DFT results

Calculations on Y on Hf's site next to interstitial H in HfZrO4 (Pc) (polar orthorhombic phase, Hf and Zr in alternate (001) planes, charge -1, spin 1/2, about C1 symmetry, nucleus: Zr with 7 O at 2.03 to 2.30 Å, 3.55 Å from the atom with the most spin) with PBEsol on HSE06 geometries (remark: hardly checked against measurements for such a metal; this charge is never the stable one; much of the isotropic part may be the PAW potential's error; the isotropic part is numerically unsure by about 3 MHz; the orbital term is left out, and may be large; the isotropic part lacks core polarization) yield an isotropic hyperfine parameter a for zirconium-91 of -10.8 MHz. With DD-PBE0 on HSE06 geometries, we obtain for Pt on Zr's site in monoclinic ZrO2 (P21/c) (charge +2, spin 1, about C1 symmetry, nucleus: Zr with 7 O at 2.06 to 2.26 Å, 4.33 Å from the atom with the most spin) (remark: hardly checked against measurements for such a metal; a lower, rearranged state exists; the isotropic part is numerically unsure by about 3 MHz; the isotropic part lacks core polarization) an isotropic hyperfine parameter a for zirconium-91 of -5.51 MHz.